Relaxed structures from a DFT study of atomic Br adsorbed on Si-terminated Mo3Si(110) precovered with 17.7 Si per nm²

They can include metastable forms and reference structures, such as a clean host or a free molecule. Learned potentials proposed many of the starting structures, and made any amorphous part.

A slab (BrMo48Si48), relaxed in rev-vdW-DF2 with the first 32 atoms held:
97
Lattice="11.9807 0 0 -3.9936 11.2955 0 0 0 25" pbc="T T F"
Si 5.99 0 6
Si 9.984 1.412 6
Si 1.997 2.824 6
Si 5.99 4.236 6
Si -1.997 5.648 6
Si 1.997 7.06 6
Si 5.99 8.472 6
Si -1.997 9.884 6
Mo 0.499 0.706 6.865
Mo 3.494 0.706 6.865
Mo -0.499 3.53 6.865
Mo 8.486 3.53 6.865
Mo 4.493 6.354 6.865
Mo 7.488 6.354 6.865
Mo 0.499 9.178 6.865
Mo 3.494 9.178 6.865
Mo 7.987 0.706 7.729
Mo 5.99 2.118 7.729
Mo 3.994 3.53 7.729
Mo 1.997 4.942 7.729
Mo 0 6.354 7.729
Mo -1.997 7.766 7.729
Mo 7.987 9.178 7.729
Mo 5.99 10.589 7.729
Mo 1.498 2.118 8.594
Mo 10.483 2.118 8.594
Mo 6.489 4.942 8.594
Mo 9.485 4.942 8.594
Mo 2.496 7.766 8.594
Mo 5.491 7.766 8.594
Mo -1.498 10.589 8.594
Mo 1.498 10.589 8.594
Si 7.977 7.053 9.449
Si 0.01 8.489 9.448
Si 3.988 9.866 9.444
Si 11.979 0.002 9.471
Si 3.972 1.394 9.476
Si 7.99 2.834 9.459
Si 0.001 4.226 9.457
Si 4.005 5.648 9.453
Mo 9.455 0.665 10.311
Mo 6.514 0.759 10.304
Mo 5.446 3.473 10.286
Mo 2.558 3.586 10.307
Mo 1.493 6.288 10.292
Mo -1.455 6.417 10.281
Mo -2.555 9.143 10.288
Mo 6.511 9.208 10.333
Mo 5.981 6.352 11.136
Mo 1.969 0.688 11.214
Mo -0.014 2.127 11.169
Mo 9.99 3.558 11.159
Mo 7.992 4.959 11.156
Mo 3.982 7.712 11.171
Mo 1.991 9.17 11.152
Mo 0.001 10.59 11.184
Mo -0.446 7.824 12.093
Mo 4.445 10.432 12.094
Mo 4.401 2.047 12.247
Mo 7.592 2.165 12.21
Mo 0.481 4.884 12.186
Mo 8.405 7.74 12.174
Mo 3.582 5.043 12.301
Mo 7.496 10.648 12.253
Si 5.936 4.12 12.647
Si 6.078 0.097 12.721
Si 1.972 2.947 12.659
Si -1.926 5.773 12.651
Si 1.913 7.015 12.685
Si -1.979 9.735 12.672
Si 9.937 1.276 12.767
Si 5.965 8.375 12.797
Si 0.824 9.534 13.482
Si 3.231 0.396 13.597
Si 0.593 1.105 13.597
Si -0.926 3.22 13.553
Si 7.358 5.908 13.556
Si 3.333 8.814 13.555
Si 8.662 3.86 13.681
Si 8.068 0.54 14.347
Si 6.035 2.128 14.347
Si 5.058 5.904 14.264
Si 5.921 10.357 14.363
Si 3.499 3.133 14.503
Si 2.279 5.462 14.467
Si 8.431 9.651 14.453
Si -1.465 6.433 14.842
Si 0.194 4.584 15.078
Si 8.207 7.421 15.132
Si -0.122 8.291 15.173
Si 5.712 8.04 15.325
Si 1.942 11.165 15.294
Si 1.4 2.362 15.49
Si 2.325 7.749 15.471
Si -1.438 10.401 15.499
Si 5.39 3.988 15.648
Br 5.515 3.81 17.884

A slab (BrMo48Si48), relaxed in rev-vdW-DF2 with the first 32 atoms held:
97
Lattice="11.9807 0 0 -3.9936 11.2955 0 0 0 25" pbc="T T F"
Si 5.99 0 6
Si 9.984 1.412 6
Si 1.997 2.824 6
Si 5.99 4.236 6
Si -1.997 5.648 6
Si 1.997 7.06 6
Si 5.99 8.472 6
Si -1.997 9.884 6
Mo 0.499 0.706 6.865
Mo 3.494 0.706 6.865
Mo -0.499 3.53 6.865
Mo 8.486 3.53 6.865
Mo 4.493 6.354 6.865
Mo 7.488 6.354 6.865
Mo 0.499 9.178 6.865
Mo 3.494 9.178 6.865
Mo 7.987 0.706 7.729
Mo 5.99 2.118 7.729
Mo 3.994 3.53 7.729
Mo 1.997 4.942 7.729
Mo 0 6.354 7.729
Mo -1.997 7.766 7.729
Mo 7.987 9.178 7.729
Mo 5.99 10.589 7.729
Mo 1.498 2.118 8.594
Mo 10.483 2.118 8.594
Mo 6.489 4.942 8.594
Mo 9.485 4.942 8.594
Mo 2.496 7.766 8.594
Mo 5.491 7.766 8.594
Mo -1.498 10.589 8.594
Mo 1.498 10.589 8.594
Si 3.992 9.859 9.445
Si 0.006 0.011 9.466
Si 3.972 1.401 9.459
Si 8.001 2.848 9.465
Si -0.006 4.228 9.454
Si 4.012 5.654 9.458
Si 7.968 7.036 9.469
Si 0.007 8.493 9.456
Mo 9.463 0.656 10.293
Mo 6.531 0.754 10.277
Mo 5.462 3.472 10.288
Mo 2.53 3.577 10.302
Mo 1.467 6.3 10.285
Mo -1.461 6.416 10.29
Mo -2.559 9.128 10.282
Mo 6.521 9.208 10.316
Mo 1.978 0.703 11.209
Mo 0.006 2.145 11.179
Mo 10.007 3.562 11.171
Mo 8.002 4.952 11.217
Mo 5.993 6.341 11.226
Mo 3.98 7.728 11.181
Mo 2.004 9.187 11.154
Mo 0.018 10.62 11.171
Mo -0.446 7.865 12.105
Mo 4.449 10.441 12.107
Mo 4.409 2.04 12.175
Mo 7.588 2.148 12.168
Mo 0.477 4.891 12.188
Mo 3.54 5.02 12.166
Mo 8.411 7.731 12.196
Mo 7.528 10.678 12.236
Si -2.01 9.77 12.599
Si 6.096 0.124 12.704
Si 9.932 1.286 12.723
Si 2.01 2.934 12.749
Si 5.909 4.084 12.712
Si -1.908 5.79 12.669
Si 1.877 7.036 12.665
Si 6.041 8.502 12.751
Si 0.821 9.595 13.474
Si 3.224 0.436 13.639
Si 0.569 1.14 13.637
Si -0.893 3.186 13.575
Si 7.277 5.852 13.599
Si 3.29 8.852 13.58
Si 8.699 3.777 13.667
Si 4.832 6.529 13.668
Si 8.062 0.58 14.334
Si 5.968 2.119 14.35
Si 3.87 3.553 14.385
Si 2.229 5.434 14.396
Si 8.346 9.557 14.386
Si 5.923 10.41 14.365
Si -1.566 6.283 14.929
Si -0.124 8.106 14.995
Si 0.213 4.505 15.14
Si 8.132 7.362 15.15
Si 1.781 2.491 15.292
Si 6.016 4.369 15.332
Si -1.452 10.081 15.271
Si 1.954 11.147 15.291
Si 5.672 8.111 15.356
Si 2.297 7.683 15.468
Br -1.542 10.855 17.404

A slab (BrMo48Si48), relaxed in rev-vdW-DF2 with the first 32 atoms held:
97
Lattice="11.9807 0 0 -3.9936 11.2955 0 0 0 25" pbc="T T F"
Si 5.99 0 6
Si 9.984 1.412 6
Si 1.997 2.824 6
Si 5.99 4.236 6
Si -1.997 5.648 6
Si 1.997 7.06 6
Si 5.99 8.472 6
Si -1.997 9.884 6
Mo 0.499 0.706 6.865
Mo 3.494 0.706 6.865
Mo -0.499 3.53 6.865
Mo 8.486 3.53 6.865
Mo 4.493 6.354 6.865
Mo 7.488 6.354 6.865
Mo 0.499 9.178 6.865
Mo 3.494 9.178 6.865
Mo 7.987 0.706 7.729
Mo 5.99 2.118 7.729
Mo 3.994 3.53 7.729
Mo 1.997 4.942 7.729
Mo 0 6.354 7.729
Mo -1.997 7.766 7.729
Mo 7.987 9.178 7.729
Mo 5.99 10.589 7.729
Mo 1.498 2.118 8.594
Mo 10.483 2.118 8.594
Mo 6.489 4.942 8.594
Mo 9.485 4.942 8.594
Mo 2.496 7.766 8.594
Mo 5.491 7.766 8.594
Mo -1.498 10.589 8.594
Mo 1.498 10.589 8.594
Si 0.005 8.485 9.441
Si 3.99 9.86 9.445
Si 0.004 0.01 9.467
Si 3.975 1.399 9.461
Si 8 2.844 9.47
Si -0.004 4.229 9.459
Si 4.008 5.654 9.458
Si 7.97 7.042 9.475
Mo 9.457 0.657 10.295
Mo 6.531 0.75 10.289
Mo 5.463 3.473 10.287
Mo 2.529 3.572 10.301
Mo 1.466 6.304 10.282
Mo -1.481 6.391 10.3
Mo -2.546 9.134 10.284
Mo 6.518 9.209 10.314
Mo 2.002 9.186 11.145
Mo 1.971 0.693 11.206
Mo 0 2.138 11.173
Mo 10.002 3.571 11.178
Mo 8.013 4.951 11.215
Mo 5.995 6.339 11.217
Mo 3.981 7.727 11.181
Mo 0.007 10.608 11.163
Mo -0.44 7.862 12.047
Mo 4.439 10.435 12.109
Mo 4.409 2.044 12.169
Mo 7.585 2.144 12.183
Mo 0.46 4.888 12.167
Mo 3.535 5.028 12.159
Mo 8.436 7.727 12.172
Mo 7.53 10.678 12.211
Si 6.078 0.106 12.716
Si 9.93 1.273 12.728
Si 2.009 2.94 12.742
Si 5.906 4.094 12.715
Si 1.856 7.047 12.675
Si -1.976 9.753 12.674
Si -1.847 5.87 12.836
Si 6.068 8.502 12.752
Si 0.762 9.593 13.507
Si 3.224 0.441 13.598
Si 0.6 1.132 13.629
Si -0.89 3.178 13.554
Si 7.277 5.877 13.566
Si 3.291 8.833 13.588
Si 8.707 3.819 13.659
Si 4.815 6.558 13.659
Si 8.062 0.573 14.338
Si 5.976 2.128 14.363
Si 3.857 3.518 14.394
Si 2.254 5.427 14.38
Si 8.412 9.72 14.446
Si 5.921 10.396 14.354
Si -0.328 7.972 14.774
Si 0.191 4.583 15.035
Si 8.168 7.467 15.008
Si 1.71 2.553 15.315
Si 6.01 4.393 15.319
Si 5.738 8.098 15.343
Si 1.937 11.151 15.302
Si -1.731 6.174 15.422
Si 2.088 7.697 15.376
Si -1.317 10.215 15.401
Br 9.957 5.706 17.647

A slab (Mo48Si48), relaxed in rev-vdW-DF2 with the first 32 atoms held:
96
Lattice="11.9807 0 0 -3.9936 11.2955 0 0 0 25" pbc="T T F"
Si 5.99 0 6
Si 9.984 1.412 6
Si 1.997 2.824 6
Si 5.99 4.236 6
Si -1.997 5.648 6
Si 1.997 7.06 6
Si 5.99 8.472 6
Si -1.997 9.884 6
Mo 0.499 0.706 6.865
Mo 3.494 0.706 6.865
Mo -0.499 3.53 6.865
Mo 8.486 3.53 6.865
Mo 4.493 6.354 6.865
Mo 7.488 6.354 6.865
Mo 0.499 9.178 6.865
Mo 3.494 9.178 6.865
Mo 7.987 0.706 7.729
Mo 5.99 2.118 7.729
Mo 3.994 3.53 7.729
Mo 1.997 4.942 7.729
Mo 0 6.354 7.729
Mo -1.997 7.766 7.729
Mo 7.987 9.178 7.729
Mo 5.99 10.589 7.729
Mo 1.498 2.118 8.594
Mo 10.483 2.118 8.594
Mo 6.489 4.942 8.594
Mo 9.485 4.942 8.594
Mo 2.496 7.766 8.594
Mo 5.491 7.766 8.594
Mo -1.498 10.589 8.594
Mo 1.498 10.589 8.594
Si 3.99 9.859 9.447
Si 0.004 0.011 9.467
Si 3.974 1.399 9.462
Si 7.998 2.842 9.463
Si -0.003 4.229 9.452
Si 4.01 5.655 9.46
Si 7.969 7.043 9.47
Si 0.008 8.49 9.45
Mo 6.527 0.748 10.285
Mo 9.46 0.657 10.296
Mo 5.464 3.476 10.285
Mo 2.531 3.575 10.304
Mo 1.472 6.3 10.291
Mo -1.466 6.415 10.285
Mo -2.554 9.139 10.293
Mo 6.521 9.21 10.319
Mo 1.973 0.695 11.205
Mo 0.004 2.14 11.175
Mo 10.003 3.554 11.162
Mo 7.996 4.946 11.201
Mo 5.995 6.345 11.225
Mo 3.981 7.73 11.182
Mo 1.995 9.177 11.156
Mo 0.002 10.601 11.174
Mo -0.458 7.836 12.095
Mo 4.447 10.441 12.106
Mo 4.41 2.053 12.167
Mo 7.588 2.145 12.173
Mo 0.484 4.882 12.176
Mo 3.54 5.027 12.172
Mo 8.429 7.745 12.194
Mo 7.526 10.684 12.227
Si 6.082 0.113 12.714
Si 9.935 1.292 12.732
Si 2.019 2.921 12.744
Si 5.915 4.096 12.716
Si -1.91 5.759 12.656
Si 1.868 7.041 12.688
Si -1.981 9.765 12.676
Si 6.051 8.506 12.758
Si 0.764 9.586 13.473
Si 3.261 0.433 13.585
Si 0.568 1.15 13.636
Si -0.896 3.206 13.581
Si 7.294 5.876 13.589
Si 3.275 8.864 13.575
Si 8.688 3.792 13.669
Si 4.84 6.53 13.673
Si 8.063 0.576 14.333
Si 5.973 2.125 14.351
Si 3.857 3.529 14.398
Si 2.21 5.397 14.387
Si 8.408 9.681 14.445
Si 5.928 10.405 14.361
Si -1.552 6.459 14.844
Si 0.156 4.581 15.138
Si 8.153 7.448 15.101
Si -0.127 8.258 15.131
Si 1.714 2.527 15.325
Si 6.016 4.383 15.322
Si 1.943 11.153 15.288
Si 2.287 7.655 15.426
Si 5.687 8.105 15.361
Si -1.42 10.394 15.469
